Relaxed structures from a DFT study of the reaction H2O(g) → OH* + H* (dissociative adsorption; OH goes to the In atom and H to the As atom) at two bonded surface atoms (bare In and bare As) on clean InAs(110)

They can include metastable forms and reference structures, such as a clean host or a free molecule. Learned potentials proposed many of the starting structures, and made any amorphous part.

A slab (As30H14In30O), relaxed in r2SCAN+rVV10 with the first 24 atoms held:
75
Lattice="12.9031 0 0 0 12.1652 0 0 0 25" pbc="T T F"
H 0 1.01 6
H 4.301 1.01 6
H 8.602 1.01 6
H 0 7.093 6
H 4.301 7.093 6
H 8.602 7.093 6
H 2.151 3.679 6.18
H 6.452 3.679 6.18
H 10.753 3.679 6.18
H 2.151 9.761 6.18
H 6.452 9.761 6.18
H 10.753 9.761 6.18
In 0 0 7.429
In 4.301 0 7.429
In 8.602 0 7.429
As 2.151 4.562 7.429
As 6.452 4.562 7.429
As 10.753 4.562 7.429
In 0 6.083 7.429
In 4.301 6.083 7.429
In 8.602 6.083 7.429
As 2.151 10.645 7.429
As 6.452 10.645 7.429
As 10.753 10.645 7.429
In 2.145 2.951 9.538
In 6.457 2.951 9.539
In 10.752 2.956 9.54
In 2.15 9.029 9.532
In 6.451 9.029 9.532
In 10.752 9.036 9.541
As 4.301 1.436 9.6
As 8.606 1.429 9.605
As 12.899 1.429 9.604
As 4.301 7.506 9.598
As 8.604 7.506 9.61
As 12.9 7.506 9.61
As 2.144 4.417 11.738
As 6.457 4.417 11.738
As 10.752 4.414 11.745
In 4.301 5.936 11.687
In 8.605 5.956 11.72
In 12.9 5.955 11.72
As 2.149 10.536 11.708
As 6.452 10.536 11.708
As 10.752 10.528 11.73
In -0.001 12.066 11.726
In 4.301 12.07 11.716
In 8.603 12.066 11.726
As 4.301 7.498 13.785
As 0.023 1.429 13.89
As 4.301 1.449 13.872
As 8.577 1.429 13.89
As 0.003 7.513 13.857
As 8.598 7.513 13.857
In 2.167 9.03 13.898
In 6.434 9.03 13.898
In 10.752 9.033 13.938
In 10.752 2.938 13.982
In 2.162 3.003 14.012
In 6.439 3.004 14.012
In 4.301 11.623 15.538
In 0.003 5.548 15.571
In 8.598 5.548 15.571
In 8.612 11.596 15.562
In 12.892 11.596 15.562
In 4.301 5.74 15.721
As 2.165 10.302 16.24
As 6.436 10.302 16.24
As 2.169 4.313 16.31
As 6.432 4.313 16.31
As 10.752 4.261 16.282
As 10.752 10.293 16.284
H 3.534 8.095 17.202
H 5.067 8.094 17.204
O 4.3 7.504 17.317

A slab (As30H14In30O), relaxed in r2SCAN+rVV10 with the first 24 atoms held:
75
Lattice="12.9031 0 0 0 12.1652 0 0 0 25" pbc="T T F"
H 0 1.01 6
H 4.301 1.01 6
H 8.602 1.01 6
H 0 7.093 6
H 4.301 7.093 6
H 8.602 7.093 6
H 2.151 3.679 6.18
H 6.452 3.679 6.18
H 10.753 3.679 6.18
H 2.151 9.761 6.18
H 6.452 9.761 6.18
H 10.753 9.761 6.18
In 0 0 7.429
In 4.301 0 7.429
In 8.602 0 7.429
As 2.151 4.562 7.429
As 6.452 4.562 7.429
As 10.753 4.562 7.429
In 0 6.083 7.429
In 4.301 6.083 7.429
In 8.602 6.083 7.429
As 2.151 10.645 7.429
As 6.452 10.645 7.429
As 10.753 10.645 7.429
In 2.146 2.952 9.539
In 6.454 2.952 9.539
In 10.752 2.955 9.539
In 2.151 9.031 9.536
In 6.45 9.028 9.531
In 10.755 9.034 9.538
As 4.3 1.434 9.601
As 8.605 1.429 9.604
As 12.9 1.429 9.604
As -0.001 7.506 9.609
As 4.3 7.506 9.603
As 8.604 7.509 9.608
As 2.144 4.423 11.737
As 6.453 4.426 11.734
As 10.749 4.422 11.74
In 4.295 5.949 11.704
In 8.602 5.962 11.718
In 12.9 5.96 11.722
As 2.15 10.522 11.722
As 6.454 10.533 11.707
As 10.76 10.519 11.73
In 0.005 12.061 11.722
In 4.296 12.061 11.712
In 8.612 12.054 11.716
As 4.295 7.509 13.814
As 0.018 1.44 13.872
As 4.298 1.446 13.86
As 8.591 1.414 13.877
As 0.001 7.511 13.863
As 8.596 7.513 13.861
In 2.154 9.04 13.94
In 6.435 9.036 13.901
In 10.751 9.033 13.947
In 10.753 2.943 13.971
In 2.163 2.999 14.002
In 6.452 2.971 13.976
In 4.263 11.633 15.539
In 0.023 5.546 15.577
In 8.615 5.531 15.555
In 8.603 11.593 15.563
In 12.891 11.62 15.553
In 4.336 5.694 15.689
As 6.411 10.32 16.235
As 2.189 4.301 16.305
As 6.462 4.261 16.278
As 10.768 4.254 16.279
As 2.137 10.32 16.272
As 10.751 10.309 16.282
H 5.059 8.151 17.08
O 4.691 7.307 17.405
H 5.334 6.986 18.049
